Formula & Space group & Case & Theory & Remark & Result \\
\hline
the reaction CH3CHCH* → CH2CHCH* + H* on Si-terminated MnP-type RhSi(011) (axes b < a < c) & - & - & rev-vdW-DF2 & not checked against measurements & energy change of the surface reaction, each species adsorbed on its own -0.10 eV \\
Sr-doped m-ZrO$_2$ (P21/c), 6.25 cat% Sr, with 3.12% compensating O vacancies & - & clamped to the polar phase's (001) plane at +2% biaxial strain, in its own lowest orientation, one quasi-random Zr30Sr2O62 cell & r2SCAN+rVV10 & the monoclinic phase is strongly distorted & mass density 5.676 g cm⁻³; effective IR-active phonon frequency 326 1/cm \\
organosilicate glass (SiCOH) with two methyl groups to three Si (modelled as Si27C18O45H54) & - & one H2O molecule, at one cell's bottleneck, centred 2 Å from the nearest atom of the undisturbed glass, closest contact H to H 2.08 Å & r2SCAN+rVV10 & not checked against measurements; the glass is a bond-switching model; a lower path may be missing & overall permeation barrier along the optimal minimum-energy path (MEP) through the glass, referenced to the isolated gas species -0.08 eV; E$_{TS}$ − E$_{min}$ for diffusion (TS: highest point of the easiest path through the glass, min: lowest-energy site) 0.50 eV; ΔE$_{ZPE}$ for the barrier to permeation 0.06 eV \\
gas-phase dissociative ionization e⁻ + SnMeBr2 → SnMeBr + Br⁺ + 2 e⁻ & - & - & B2GP-PLYP-D3(BJ)//ωB97X-D3(BJ) & not checked against measurements & thermochemical threshold at 0 K 13.64 eV \\
V_O in low-density a-InGaZnO$_4$ (5.53 g/cm³) & - & - & DD-PBE0 & a learned potential made the glass; not checked against measurements & std. dev. over sites of the lowest single-hop barrier for the vacancy to move, charge +2 0.37 eV \\
monoclinic MoAl$_4$ & Cm & r2SCAN structure, axes c < a < b & LAK + Boltzmann transport with a constant mean free path & the same calculation in r2SCAN missed its lab check; the mean Hall coefficient's sign depends on the scattering that is assumed; so anisotropic that a polycrystal's value can lie far from the mean & direction-averaged ordinary low-field Hall coefficient R$_H$ at 295 K (negative for electrons) 5.48 ×10⁻¹⁰ m³/C \\
loss of one H atom from adsorbed CH$_2$CHCHC to the Al/Ir-terminated IrAl(110) surface, leaving CHCHCHC* and H* & - & - & harmonic transition-state theory on optB88-vdW//rev-vdW-DF2 & the same calculation in rev-vdW-DF2 missed its lab check on barriers & log10 k$_{fwd}$ (s⁻¹) at 200 °C 7.4; log10 k$_{fwd}$ (s⁻¹) at 300 °C 8.5; log10 k$_{fwd}$ (s⁻¹) at 400 °C 9.2; base-10 logarithm of the per-site reverse rate constant in s⁻¹ at 300 °C and unit coverages 6.1 \\
Ge vacancy near the SiO$_2$/Si$_{0.75}$Ge$_{0.25}$(001) interface (Si$_{0.75}$Ge$_{0.25}$ strained to Si) & - & 6.3 Å into the Si0.75Ge0.25 from interface 1, at a site bonded to 1 Ge + 3 Si & HSE06 hybrid DFT & one site in one model; a nearby site is lower; a lower state of another sort isn't counted; this method missed its lab check & spacing of the (q/q−1) and (q+1/q) charge transition levels, U_eff = ε(q/q−1) − ε(q+1/q), at q = 0 0.43 eV \\
Al_6 cluster on the clean Ti-terminated TiN(111) surface & - & lowest form found, unreacted with the surface & r2SCAN+rVV10 & this method missed its lab check; a larger cell may hold a lower, longer shape; the slab's magnetism may be an artefact & E$_b$/n relative to isolated adatoms (positive = attractive) 0.63 eV; detachment energy of one atom to an isolated adatom 1.01 eV; ΔE per atom relative to bulk metal -0.71 eV; cohesive energy per atom of the adsorbed cluster, including its bonding to the surface, vs. free atoms (positive = bound) 4.45 eV; fragmentation energy into adsorbed clusters of 4 and 2 atoms 1.67 eV; fragmentation energy into adsorbed clusters of 3 and 3 atoms 1.24 eV \\
gas-phase fragmentation of the CFClBr$_2$⁻ anion to CFBr$_2$⁻ and atomic chlorine & - & - & ωB97M-V//ωB97X-D3(BJ) & not checked against measurements & E$_{diss}$ at 0 K 2.16 eV \\
amorphous SiO2 with 4.1 OH per nm² & - & N atom (bonded to 2 C and Zr, and to Si of the surface) of intact adsorbed Zr(NMe2)4, coverage 0.69 per nm² & HSE06 ΔSCF on r2SCAN+rVV10 geometries & its lab check passed, but had no case like this; one small patch, and a learned potential made the glass; the surface is metastable, as it has a lower form; at best metastable, as a reacted form is lower & nitrogen 1s ionisation energy referred to the adsorbate-free surface's vacuum level after calibration against a single measured line 403.83 eV \\
fluorinated rutile SnO$_2$(110) surface with 4.7 terminal and 4.7 bridging F atoms per nm², in which 0.8 O atoms per nm² are then each replaced by 2 F & - & removal of one surface atom as SnF4(g), 1.29 nm² cell & HSE06//r2SCAN+rVV10 & not checked against measurements; a rebuilt layer, which a real surface needn't reach; an upper bound; sensitive to the slab's thickness & ΔE$_{removal}$ at the most favorable site found, with any ligands drawn from the surface 5.36 eV \\
Hacac adsorbed on Al/Rh-terminated RhAl(110) & - & Hacac: acetylacetone (enol) & optB88-vdW//rev-vdW-DF2 & the same calculation in rev-vdW-DF2 missed its lab check on binding energies & adsorption free energy in the harmonic approximation at 200 °C and 10 Pa 0.32 eV; adsorption free energy in the harmonic approximation at 300 °C and 10 Pa 0.65 eV; adsorption free energy in the harmonic approximation at 400 °C and 10 Pa 0.96 eV \\
In-Ga-Zn oxide (amorphous, 3:1:2 metal atomic ratio) & - & O atom (bonded to 2 Ga and 1 Zn; 3.63 Å from the defect) at interstitial H (charge -1; as a hydroxyl; nearest metals Zn at 2.2 Å, In at 2.5 Å, In at 2.7 Å, Ga at 3.3 Å and Ga at 3.3 Å) & HSE06 on r2SCAN geometries & such values missed their lab check; a learned potential made the glass; the structure isn't a minimum in HSE06; it may ionize in a larger cell; metals trap two of the electrons, and in HSE06 such forms are almost never as stable as charge +1; includes a lasting rearrangement of the glass; the sign means little, as η is near 1 & ¹⁷O quadrupolar coupling constant C_Q 6.31 MHz \\
clean Mo(110) & - & reaction [C6H17N2Si]* + HfCl4 → Cl* + [C6H17N2Si]HfCl3* at a full inhibitor layer of bis(dimethylamino)dimethylsilane (bound by SiMe2(NMe2)2 → SiC6H17N2* + ½ H2; 2.0 per nm²), 1.54 nm² cell, gas at 10 Pa & transition-state theory on optB88-vdW//r2SCAN+rVV10 & not checked against measurements; an unconfirmed saddle; with estimated vibrations & log k (base 10, k in s⁻¹) for the surface reaction from the adsorbed state at 250 °C 4.0 \\
gas-phase reaction Bi(vinyl)Cl2 → BiCl2 + vinyl & - & - & PBE0-D3(BJ) & not checked against measurements & bond dissociation energy at 298 K (as an enthalpy) 230.4 kJ mol⁻¹; reaction entropy change at 298 K, 1 bar 167 J/(mol K) \\
amorphous-state AlOF & - & reaction Al* + F* + HCOOH(g) → Al(HCOO)* + HF(g) at a top Al atom (originally bonded to 4 F and 2 O), in a rebuilt form of the surface, 1.39 nm² cell & rev-vdW-DF2//r2SCAN+rVV10 & not checked against measurements; one site of one small amorphous model & reaction energy of ligand uptake -0.74 eV \\
gas-phase reaction InMe2(iPr) → InHMe2 + propene & - & - & CCSD(T)//PBE0-D3(BJ) & not checked against measurements & Δ‡H at 298 K (one step) 149.7 kJ mol⁻¹ \\
hydrogenated amorphous silicon carbide (SiC:H) with 42% H (modelled as Si40C44H60) & - & one Cl2 molecule, at one cell's lowest site, centred 2.26 Å from the nearest atom of the undisturbed glass, closest contact Cl to H 2.22 Å & PBE0-D3(BJ) on r2SCAN+rVV10 geometries & not checked against measurements; the glass is a bond-switching model; for the intact gas, which may also react with the glass & E$_{sol}$ (vs. free gas, < 0 if bound) 0.47 eV \\
O loss from AsOCl$_2$⁺ to give AsCl$_2$⁺ in the gas phase & - & - & ωB97M-V//ωB97X-D3(BJ) & not checked against measurements & E$_{diss}$ at 0 K 2.18 eV \\
adsorption structure of WOCl$_4$ on bare, non-hydroxylated α-Al$_2$O$_3$(0001) & - & coverage 0.73 per nm², intact & r2SCAN+rVV10 & partly dissociated, with a bond stretched by over 18%; at best metastable, as a reacted form is lower in r2SCAN+rVV10; a bond of the surface opens & q$_{ads}$ (Bader, net) -0.61 e; adsorbate-induced shift of the vacuum level 0.37 eV \\
β-Si3N4 & P63/m & interstitial Ti, charge +2, spin 1, about S6 symmetry, nucleus: N with 3 Si at 1.77 to 1.78 Å and 1 Ti at 2.39 Å, 2.39 Å from the atom with the most spin, mean of 6 alike & HSE06 hybrid DFT & - & ¹⁴N Fermi contact hyperfine constant -0.68 MHz; b(¹⁴N) in A∥ = a + 2b -0.15 MHz; e²Qq/h (¹⁴N) -1.43 MHz; nuclear quadrupole coupling asymmetry η 0.18; Voronoi spin population of the atom 0.011 electrons; net s-electron spin within the atom's projector augmented-wave sphere -0.001 electrons \\
the gas-phase dissociative electron attachment e⁻ + AsH2(NCO) → AsH2 + NCO⁻ & - & - & PBE0-D3(BJ)//ωB97X-D3(BJ) & not checked against measurements & thermochemical threshold at 0 K -0.25 eV \\
gaseous SnH2(OH2) & - & name: aquadihydridotin & binary-encounter-Bethe (BEB) theory on Hartree-Fock orbitals with an ωB97M-V threshold & not checked against measurements & peak electron-impact total ionization cross section (TICS) 7.81 Å²; electron energy at the peak of the ionisation cross section 56 eV \\
dissociative (e,2e) reaction of gas-phase MoOF leading to neutral MoO and the F⁺ ion & - & - & ωB97M-V//ωB97X-D3(BJ) & not checked against measurements & thermochemical threshold at 0 K 23.44 eV \\
In-Ga-Zn oxide (amorphous, 4:2:3 metal atomic ratio) & - & O atom (bonded to 2 In, 1 Ga and 1 Zn; 3.98 Å from the defect) at interstitial H (charge -1; as H on metal; nearest metals In at 1.9 Å, In at 2.1 Å, In at 3.0 Å, Zn at 3.3 Å and Ga at 3.6 Å) & HSE06 on r2SCAN geometries & such values missed their lab check; a learned potential made the glass; usually not the lowest form at this charge & ¹⁷O quadrupolar coupling constant C_Q -2.70 MHz \\
surface reaction RhCl(CO)$_2$* + B* ⟶ Rh(CO)$_2$* + BCl* on the Rh(211) slab & - & - & harmonic transition-state theory on RPBE//rev-vdW-DF2 & a lower path, on which other bonds change too, may exist; the barrier may be too low, as DFT didn't follow the whole path & 200 °C forward rate constant per site at unit coverages, log10(k/s⁻¹) 2.8; 300 °C forward rate constant per site at unit coverages, log10(k/s⁻¹) 4.6; 400 °C forward rate constant per site at unit coverages, log10(k/s⁻¹) 5.8; base-10 logarithm of the per-site reverse rate constant in s⁻¹ at 300 °C and unit coverages 3.8 \\
C54-TiSi$_2$(001)/C54-TiSi$_2$(001) interface containing N at an areal density of 6.8 × 10¹⁴ atoms/cm² & - & listed from the bottom up, close-packed rows parallel, with a the shortest axis and c the longest & r2SCAN meta-GGA & an idealized interface & average Bader charge per N atom in the interlayer -2.19 e; shortest N–Si interatomic distance 1.75 Å; shortest N–Ti interatomic distance 2.01 Å \\
wet-etch reaction in which liquid water breaks the Si-Si bond of silicon modeled as a Si(SiH$_3$)(OH)$_2$-SiH$_3$ cluster & - & 3 further explicit waters, in pure water, direct path with no adduct & ωB97M-V/C-PCM//B3LYP-D4 & this method missed its lab check & reactant-complex free energy at 25 °C, referenced to the free reactants 9.6 kJ mol⁻¹; ΔG‡ relative to separated reactants at 25 °C (TS1: Si–O forming, Si–Si breaking, H transfer) 93.7 kJ mol⁻¹; ΔG(INT) relative to isolated reactants (bond cleaved, new group on central atom, T = 25 °C) 81.3 kJ mol⁻¹; relative Gibbs energy of TS2 (hydrogen transfer, 25 °C, separated reactants as zero) 81.6 kJ mol⁻¹; product-complex free energy at 25 °C, referenced to the free reactants -100.8 kJ mol⁻¹ \\
clean Ru(0001) & - & reaction Ru(dmbd)(CO)3 → C9H9O3Ru* + H* (by C-H scission; Ru(dmbd)(CO)3 = tricarbonyl(2,3-dimethylbutadiene)ruthenium) at a full inhibitor layer of ethanol (bound by EtOH → C2H5O* + ½ H2; 5.7 per nm²), less one molecule per cell,, 1.57 nm² cell, gas at 10 Pa & transition-state theory on rev-vdW-DF2//r2SCAN+rVV10 & not checked against measurements; an unconfirmed saddle; assumes that the H is carried off; the inhibitors move aside, over an unknown barrier; with estimated vibrations & log10(net TOF / s⁻¹) at 150 °C, without competing reactions -17.6; log10(net TOF / s⁻¹) at 250 °C, without competing reactions -14.8; log10(net TOF / s⁻¹) at 350 °C, without competing reactions -12.9 \\
dissociative (e,2e) reaction of gas-phase SnF$_2$Br$_2$ leading to neutral SnF$_2$Br and the Br⁺ ion & - & - & CCSD(T)//ωB97X-D3(BJ) & not checked against measurements & thermochemical threshold at 0 K 14.74 eV \\
HfSiO$_4$ with an amorphous structure & - & reaction Si-O + H2 → Si-H + H-O of one molecule with one Si-O bond, at one 1.6 Å bond picked for a low product, with the attacked Si bonded to 4 O, and the leaving O to 2 Si at an angle of 130° to the bond & PBE0-D3(BJ) on r2SCAN+rVV10 geometries & a learned potential made the glass; the attacked bond doesn't fully break & calculated Γ-point band gap of the cell at the transition state 6.81 eV; calculated supercell band gap at Γ in the product state 6.87 eV \\